Computed values

compound & symmetry & method & result \\
\hline
Ce2SnO2 & I4/mmm & r2SCAN & average Ce Bader charge 1.94 e; average Sn Bader charge -1.26 e; average O Bader charge -1.31 e \\
WV$_3$S$_6$ & P6$_3$22 & r2SCAN & average V Bader charge 1.39 e; average W Bader charge 1.49 e; average S Bader charge -0.94 e \\
BaPtZnSn2 & P4/nmm & r2SCAN & average Ba Bader charge 1.27 e; average Pt Bader charge -1.35 e; average Zn Bader charge -0.09 e; average Sn Bader charge 0.08 e \\
KTlCdCl4 & P21/m & r2SCAN+rVV10 & average K Bader charge 0.86 e; average Tl Bader charge 0.78 e; average Cd Bader charge 1.12 e; average Cl Bader charge -0.69 e \\
C34H22N6O14Zn4 & P-1 & r2SCAN+rVV10 & average Zn Bader charge 1.39 e; average C Bader charge 0.43 e; average O Bader charge -1.27 e; average N Bader charge -1.00 e; average H Bader charge 0.16 e \\
Ni$_3$Sc$_2$Ge & R$\bar{3}$m & r2SCAN & average Sc Bader charge 1.51 e; average Ni Bader charge -0.79 e; average Ge Bader charge -0.65 e \\
LaIrGa6 & P4/mmm & r2SCAN & average La Bader charge 1.46 e; average Ir Bader charge -1.42 e; average Ga Bader charge -0.01 e \\
Cr2CoIr & P4/mmm & r2SCAN & average Cr Bader charge 0.73 e; average Co Bader charge -0.15 e; average Ir Bader charge -1.32 e \\
RhLa$_3$Ca & Pm$\bar{3}$m & r2SCAN & average Ca Bader charge 0.65 e; average La Bader charge 0.47 e; average Rh Bader charge -2.06 e \\
CoFe$_4$ & I4/m & r2SCAN & average Fe Bader charge 0.06 e; average Co Bader charge -0.26 e \\
TaRhAl2 & P4/mmm & r2SCAN & average Ta Bader charge -0.28 e; average Rh Bader charge -2.46 e; average Al Bader charge 1.37 e \\
NiBaNaH$_3$ & P6$_3$/mmc & r2SCAN & average Na Bader charge 0.81 e; average Ba Bader charge 1.22 e; average Ni Bader charge -0.23 e; average H Bader charge -0.60 e \\